Al2ScN3 [P3m1]; r2SCAN; electron effective mass: 0.87 mₑ
NaLi2Bi3S6 [C2/m], +3% biaxial strain in the (010) plane; PBE; electron effective mass: 0.26 mₑ
ordered Sn0.25Ge0.75Se [Pm], -3.6% uniaxial strain along [010]; LDA (remark: doubtful: the result may have an error that comes from the set-up or the analysis); electron effective mass: 0.46 mₑ
Pb2TiSnO6 [P4mm], +1.2% biaxial strain in the (110) plane; PBEsol (remark: doubtful); electron effective mass: 0.74 mₑ
K2CuSb [Cmcm]; PBE+U; electron effective mass: 0.21 mₑ
2H-WSe2 [P63/mmc], +0.5% biaxial strain in the (0001) plane; GLLB-SC; electron effective mass: 0.47 mₑ
TiRuO3 [R-3]; revTPSS (remark: doubtful: the gap is so narrow that the bands may be inverted); electron effective mass: 1.03 mₑ
WSSe [P-6m2], -3% biaxial strain in the (0001) plane; PW91; electron effective mass: 0.39 mₑ
KInS2 [R-3m], +0.75% biaxial strain in the (0001) plane; TASK; electron effective mass: 0.52 mₑ
ordered Hf0.5Zr0.5O2 [R-3m]; optB86b-vdW; electron effective mass: 0.89 mₑ
AgCu3O2 [R-3m]; PBE; electron effective mass: 0.83 mₑ
wurtzite boron nitride, +1.5% uniaxial strain along [0001]; non-SCC DFTB (tight binding); electron effective mass: 0.57 mₑ